Simulation summary

Task: estimate the HSE06 hybrid DFT result for the vacancy-beryllium pair (Vac_N–Be_Al) in wurtzite AlN (#186) (charge -1, spin 1/2, about Cs symmetry, nucleus: Al with 4 N at 1.86 to 1.91 Å, 5.86 Å from the atom with the most spin, mean of 2 alike) (remark: the sign means little, as η is near 1).
Answer: e²qQ/h of ²⁷Al 2.82 MHz and asymmetry parameter η 0.95

Task: estimate the HSE06 hybrid DFT result for the yttrium-gallium pair (Y_Al–Ga_Al) in α-Al2O3 (charge -1, spin 1/2, about C1 symmetry, nucleus: Al with 6 O at 1.70 to 2.05 Å, 3.82 Å from the atom with the most spin) (remark: this charge is never the stable one).
Answer: e²qQ/h of ²⁷Al -13.8 MHz, asymmetry parameter η 0.19, integrated spin magnetization in the atom's Voronoi volume 0.005 electrons, s-projected spin magnetization within the atom's PAW sphere 0.003 electrons, integrated p spin density inside the atomic PAW sphere 0.002 electrons and d contribution to the site's PAW-sphere spin magnetisation 0.002 electrons